Calculated properties

A Ga atom (with a share of the trapped electrons; neighbours O at 1.86, 1.89 and 1.90 Å; nearest metal Ga at 2.35 Å; 1.77 Å from the defect) at an O vacancy holding one H (charge -1; as H on metal; the missing O was bonded to 3 Ga; nearest metals Ga at 1.8 Å, Ga at 1.8 Å, Ga at 1.9 Å, Zn at 3.6 Å and Ga at 3.6 Å) in amorphous ternary oxide containing gallium and zinc in a mole ratio of 5 to 1 was studied in r2SCAN (remark: not checked against measurements; a learned potential made the glass; metals trap two of the electrons; without the cell's charged background, about 0.2 eV higher per unit of positive charge; with the core hole its sign may differ), where its Ga 1s BE shift (initial state only) vs. mean Ga BE of the defect-free film equals -0.49 eV and its initial-state gallium 1s core-electron binding energy minus that of the same atom without the defect equals -0.18 eV.